Calculated properties

| crystal | symmetry | case | theory | remark | result |
|---|---|---|---|---|---|
| (010)-oriented Ga₄Sr₃ surface | Immm, No. 71 | film 4.7 angstroms in thickness | PBEsol | doubtful: the average over energy may be far from the value at the Fermi level itself, and can even change the other way | density of electronic states g(E) within roughly 0.2 eV on either side of the Fermi level 0.459 states/eV per atom |
| Pb₃Sc₅ | P6₃/mcm, No. 193 | Bi replacing Pb (BiPb), 1 in every 12 substituted | r²SCAN | - | unit-cell parameter a 8.529 Å; lattice parameter c 6.181 Å; average nearest-neighbor distance at the 11-coordinate dopant site 3.211 Å; per-atom volume change ΔV/V_0 0.024 % |
| Al₃Ru₄W | I4/mmm, No. 139 | neutral Al antisite on the W site (AlW), 32-atom supercell | optB88-vdW | - | density of electronic states g(E) within roughly 0.4 eV on either side of the Fermi level 0.480 states/eV per atom |
| AlTi₂W | Fm3̄m, No. 225 | - | r²SCAN | - | mean magnitude of the group velocity on the Fermi surface 3.327 10⁵ m/s |
| Ge₂Zn₂Zr | Cmcm, No. 63 | - | PBEsol | without LO-TO splitting | highest-frequency Γ mode without LO–TO splitting 241 cm-1 |
| Zn7SSe6 | Imm2 | neutral Zn interstitial, 28-atom cell, from the pure elements | vdW-DF-cx | doubtful: it includes the strain energy of another functional's geometry | defect formation energy 2.71 eV |
| InN₄Sc₃ | Pmmn, No. 59 | Mn replacing Sc (MnSc) (site 2 of 3), 1 in every 12 substituted | PBEsol | doubtful: the moment doesn't fit the electron count, so bands are partly filled on this k-mesh | net spin magnetic moment per cell 2.247 μ_B; maximum spin magnetic moment on a single atom 2.292 μ_B |
| (101̄1)-oriented FeNi₆ surface | R3̄, No. 148 | film 12.3 angstroms in thickness | GAM | - | magnetization M 0.99 Bohr magnetons per atom |